Experimentally, GeAs (tetragonal high-pressure phase (distorted NaCl), quenched, I4mm) has a density of 6.1 g/cm³ (X-ray density). DFT (r2SCAN) gives germanium arsenide [#166] a D_calc of 5.40 g/cm^3, an E_hull (compound itself excluded from the hull) of 131 meV per atom, an atomization energy per atom of 3.30 eV/atom and a total DOS at the Fermi energy of 0.25 per eV per atom. DFT (r2SCAN) predicts that YPd₄Cu₆Au₂ [#71] has a D_calc of 11.24 g/cm^3, an E_hull (compound itself excluded from the hull) of 16 meV per atom, an atomization energy per atom of 4.22 eV/atom and a total DOS at the Fermi energy of 0.38 per eV per atom. DFT (r2SCAN) predicts that Ca5Ir2ICl [I4/mcm] has a D_calc of 5.02 g/cm^3, an E_hull (compound itself excluded from the hull) of 43 meV per atom, an atomization energy per atom of 4.00 eV/atom and a total DOS at the Fermi energy of 0.37 per eV per atom. DFT (r2SCAN) gives NaCu₄Zn₅Sn₂ [#127] a D_calc of 7.42 g/cm^3, an E_hull (compound itself excluded from the hull) of 81 meV per atom, an atomization energy per atom of 2.59 eV/atom and a total DOS at the Fermi energy of 0.23 per eV per atom. Experimentally, CaSiO3 (P-1) has a density of 2.922 g/cm³ (wollastonite, natural mineral, about 3% of Ca replaced by Fe, Mn, Mg, Na). DFT (r2SCAN) predicts that breyite (CaSiO3) [P-1] has a D_calc of 3.08 g/cm^3, an E_hull (compound itself excluded from the hull) of 14 meV per atom and an atomization energy per atom of 6.30 eV/atom. DFT (r2SCAN) predicts that CoPd₂ [#164] has a D_calc of 10.85 g/cm^3, an E_hull (compound itself excluded from the hull) of 39 meV per atom, an atomization energy per atom of 4.28 eV/atom and a total DOS at the Fermi energy of 0.91 per eV per atom. DFT (r2SCAN) gives CoRuSiP [#31] a D_calc of 7.34 g/cm^3, an E_hull (compound itself excluded from the hull) of 23 meV per atom, an atomization energy per atom of 5.34 eV/atom and a total DOS at the Fermi energy of 0.13 per eV per atom. DFT (r2SCAN) predicts that La₁₅Pt₇Ge₉ [#11] has a D_calc of 8.28 g/cm^3, an E_hull (compound itself excluded from the hull) of 111 meV per atom, an atomization energy per atom of 5.32 eV/atom and a total DOS at the Fermi energy of 0.63 per eV per atom. DFT (r2SCAN) gives Zr₂Ag₂Al [#139] a D_calc of 7.44 g/cm^3, an E_hull (compound itself excluded from the hull) of 36 meV per atom, an atomization energy per atom of 4.38 eV/atom and a total DOS at the Fermi energy of 0.54 per eV per atom. DFT (r2SCAN) predicts that MgZrAs2 [P63mc] has a D_calc of 5.28 g/cm^3, an E_hull (compound itself excluded from the hull) of 8 meV per atom, an atomization energy per atom of 4.29 eV/atom and a total DOS at the Fermi energy of 0.23 per eV per atom. DFT (r2SCAN) gives Ni₅Ge₃ [#166] a D_calc of 8.09 g/cm^3, an E_hull (compound itself excluded from the hull) of 164 meV per atom, an atomization energy per atom of 4.47 eV/atom and a total DOS at the Fermi energy of 0.63 per eV per atom. DFT-PBEsol predicts that UHf₃C₄ [#129] has a D_calc of 13.34 g/cm^3, an E_hull (compound itself excluded from the hull) of 34 meV per atom and a total DOS at the Fermi energy of 0.48 per eV per atom. DFT (r2SCAN) predicts that RuIr₄ [#87] has a D_calc of 20.56 g/cm^3, an E_hull (compound itself excluded from the hull) of 8 meV per atom, an atomization energy per atom of 6.99 eV/atom and a total DOS at the Fermi energy of 0.83 per eV per atom. DFT (r2SCAN) gives Hf₂Ta₄Rh₅Ir₂Sb₇ [#1] a D_calc of 11.34 g/cm^3, an E_hull (compound itself excluded from the hull) of 1 meV per atom and an atomization energy per atom of 5.89 eV/atom. DFT (r2SCAN) predicts that PbSm2ZrO7 [P4122] has a D_calc of 7.67 g/cm^3 and an E_hull (compound itself excluded from the hull) of 8 meV per atom. DFT (r2SCAN) predicts that Lu₅TaN₆ [#12] has a D_calc of 12.56 g/cm^3, an E_hull (compound itself excluded from the hull) of 27 meV per atom, an atomization energy per atom of 6.79 eV/atom and a total DOS at the Fermi energy of 0.19 per eV per atom. DFT (r2SCAN) gives Os₂Ir₅Al₈ [#65] a D_calc of 12.82 g/cm^3, an E_hull (compound itself excluded from the hull) of 24 meV per atom, an atomization energy per atom of 6.26 eV/atom and a total DOS at the Fermi energy of 0.09 per eV per atom. r²SCAN+rVV10 predicts that ordered ScTe₀.₅Se₀.₅ [#160] has a D_calc of 5.49 g/cm^3, an E_hull (compound itself excluded from the hull) of 43 meV per atom, an atomization energy per atom of 5.01 eV/atom and a total DOS at the Fermi energy of 0.12 per eV per atom. DFT (r2SCAN) gives Th₄Te₅ [#87] a D_calc of 8.61 g/cm^3, an E_hull (compound itself excluded from the hull) of 25 meV per atom, an atomization energy per atom of 5.21 eV/atom and a total DOS at the Fermi energy of 0.76 per eV per atom. DFT (r2SCAN) predicts that Sr₃BiN [#221] has a D_calc of 5.66 g/cm^3, an E_hull (compound itself excluded from the hull) of -167 meV per atom and an atomization energy per atom of 3.56 eV/atom. DFT (r2SCAN) predicts that Th₂Ge₂SiTe [#38] has a D_calc of 8.54 g/cm^3, an E_hull (compound itself excluded from the hull) of 13 meV per atom, an atomization energy per atom of 5.31 eV/atom and a total DOS at the Fermi energy of 0.34 per eV per atom. DFT (r2SCAN) predicts that TaWSb [#129] has a D_calc of 13.10 g/cm^3, an E_hull (compound itself excluded from the hull) of 167 meV per atom, an atomization energy per atom of 6.14 eV/atom and a total DOS at the Fermi energy of 0.57 per eV per atom. DFT (r2SCAN) gives TlZr₃N₅ [#63] a D_calc of 7.72 g/cm^3 and an atomization energy per atom of 5.90 eV/atom. DFT (r2SCAN) predicts that Y2ThNi2 [Immm] has a D_calc of 7.67 g/cm^3, an E_hull (compound itself excluded from the hull) of -8 meV per atom, an atomization energy per atom of 5.03 eV/atom and a total DOS at the Fermi energy of 0.83 per eV per atom.